DFT results

With DFT-r2SCAN, we obtain for orthorhombic platinum digermanide in Pnnm a density of states within about 0.2 eV of the Fermi level of 0.349 states/eV per atom, a Drude plasma energy (mean over directions) of 4.323 eV and a resistivity times mean free path, ρλ (mean over directions) of 17.18 10⁻¹⁶ Ω m². As measured, Co2MnGa (Fm-3m) has an ordered moment of 3 μB (L21, for Mn). With DFT-HSE06, we obtain for Heusler Co2MnGa a density of states within about 0.2 eV of the Fermi level of 0.269 states/eV per atom, a spin polarisation near the Fermi level of -6.88 % and a largest spin moment on one atom of 4.015 μB. With DFT (LDA), we obtain for tetragonal Ag3IrAu2 in P4/mmm a density of states within about 0.2 eV of the Fermi level of 0.681 states/eV per atom. Calculations on CoAl2Si in P63/mmc with rMS-RPBEl yield a density of states within about 0.2 eV of the Fermi level of 0.385 states/eV per atom. With DFT-r2SCAN, we obtain for orthorhombic Ga3AlN2Sb2 in Pmm2 a density of states within about 0.2 eV of the Fermi level of 0.252 states/eV per atom. Calculations on CuTiSn in P63mc with DFT-HSE06 yield a density of states within about 0.2 eV of the Fermi level of 0.373 states/eV per atom. Calculations on tetragonal Pt5Au in P4/mmm with DFT-r2SCAN yield a density of states within about 0.2 eV of the Fermi level of 1.366 states/eV per atom, a Drude plasma energy (mean over directions) of 6.305 eV, a Drude plasma energy (in the basal plane) of 6.694 eV, a Drude plasma energy (along c) of 5.444 eV, a resistivity times mean free path, ρλ (mean over directions) of 6.259 10⁻¹⁶ Ω m² and a resistivity times mean free path, ρλ (in the basal plane) of 5.354 10⁻¹⁶ Ω m². With DFT-HSE06, we obtain for TaTi2SiC4 in P3m1 a density of states within about 0.2 eV of the Fermi level of 0.246 states/eV per atom. Calculations on hexagonal ScZrAg4Ga2 in P-6m2 with mBEEF yield a density of states within about 0.2 eV of the Fermi level of 0.276 states/eV per atom. With DFT-PBEsol, we obtain for cubic AuCu4Ag in F-43m a density of states within about 0.2 eV of the Fermi level of 0.333 states/eV per atom. With DFT-HSE06, we obtain for trigonal Au2AgSn2 in P-3m1 (on the lattice of Pd2AgSn2) (remark: doubtful) a density of states within about 0.2 eV of the Fermi level of 0.313 states/eV per atom. Calculations on trigonal SnPbGe2Te6 in P312 with DFT-HSE06 yield a density of states within about 0.2 eV of the Fermi level of 0.186 states/eV per atom. Calculations on tetragonal Zn4NiAu in P4/mmm with DFT-r2SCAN yield a density of states within about 0.2 eV of the Fermi level of 0.285 states/eV per atom, an elastic constant C11 of 135.8 GPa, an elastic constant C12 of 142.2 GPa, an elastic constant C13 of 112.3 GPa, an elastic constant C33 of 166.4 GPa and an elastic constant C44 of 71.48 GPa. Calculations on orthorhombic Hf3GaN2 in Immm with r²SCAN+SOC yield a density of states within about 0.2 eV of the Fermi level of 0.269 states/eV per atom. Calculations on hexagonal AgNi2In in P63/mmc (on the lattice of MgNi2In) with WC (remark: doubtful: the average over energy may be far from the value at the Fermi level itself, and can even change the other way) yield a density of states within about 0.2 eV of the Fermi level of 0.660 states/eV per atom. Calculations on rhombohedral CuIn2 in R-3m with DFT-PBEsol yield a density of states within about 0.2 eV of the Fermi level of 0.407 states/eV per atom and a mean Fermi velocity of 11.59 10⁵ m/s. Calculations on zinc-blende indium bismuthide with DFT (LDA) yield a density of states within about 0.2 eV of the Fermi level of 0.123 states/eV per atom. Calculations on MgPdCuGa in F-43m (on the lattice of MgPdCuSi) with GAM yield a density of states within about 0.2 eV of the Fermi level of 0.284 states/eV per atom and a mean Fermi velocity of 11.24 10⁵ m/s. With DFT-HSE06, we obtain for rhombohedral Sc2AsTe in R-3m a density of states within about 0.2 eV of the Fermi level of 0.375 states/eV per atom and a mean Fermi velocity of 5.784 10⁵ m/s. With DFT (LDA), we obtain for CsCl-type PdLi a density of states within about 0.2 eV of the Fermi level of 0.349 states/eV per atom and a mean Fermi velocity of 7.789 10⁵ m/s. Calculations on cubic ordered InAs0.25P0.75 in Pm-3m (-1% uniaxial strain along [110]) with OFR2 yield a density of states within about 0.2 eV of the Fermi level of 0.579 states/eV per atom, an energy relative to the unstrained cell of 0.412 meV/atom and a uniaxial stress, positive in tension of -0.867 GPa. With DFT-HSE06, we obtain for tetragonal CaTiGa in P4/nmm a density of states within about 0.2 eV of the Fermi level of 0.367 states/eV per atom, a shear modulus (Hill average) of 30.76 GPa, a Young's modulus (Hill average) of 77.18 GPa, an elastic constant C11 of 120.6 GPa, an elastic constant C12 of 7.84 GPa and an elastic constant C13 of 36.96 GPa. With DFT (LDA), we obtain for tetragonal VCuAl2 in P4/mmm (on the lattice of VPtAl2) a density of states within about 0.2 eV of the Fermi level of 0.466 states/eV per atom and a mean Fermi velocity of 3.573 10⁵ m/s. Calculations on YCo3B2 in P6/mmm (at 15 GPa) with TM yield a density of states within about 0.2 eV of the Fermi level of 0.505 states/eV per atom.